We ran HSE06 hybrid DFT on the point defect Fe(i) in beta-trisilicon tetranitride (charge -2, spin 1, about Cs symmetry, nucleus: N with 4 Si at 1.80 to 1.89 Å, 2.78 Å from the atom with the most spin) and found that its isotropic ¹⁴N hyperfine coupling a is -5.93 MHz, its axial ¹⁴N hyperfine coupling b (A∥ = a + 2b) is -0.91 MHz, its net spin on the atom (in its Voronoi cell) is -0.086 electrons, its net s spin on the atom (in its PAW sphere) is -0.005 electrons and its net p spin on the atom (in its PAW sphere) is -0.056 electrons.